At the HSE level, intermetallic TiCo2Al3 [P4/mmm, #123] shows an electronic density of states near the Fermi level (within about 0.2 eV) of 0.337 states/eV per atom. According to HSE, a neutral Na-on-Ga antisite in Na3GaI4 [I4/mmm] (32-atom cell, from the pure elements) (remark: doubtful: it includes the strain energy of another functional's geometry) has a formation energy of -2.10 eV. According to r²SCAN, a Te atom occupying a Br lattice site in Ba2F2BrI [P4mm, #99] (1/4 substitution) has an energy of substitution of 3.15 eV. At the optPBE-vdW level, the (10-10) facet of lanthanum nickel indium germanide (La3NiIn3Ge2) [P-62m, #189] (12.9 Å thick layer) shows an electronic density of states near the Fermi level (within about 0.2 eV) of 0.589 states/eV per atom.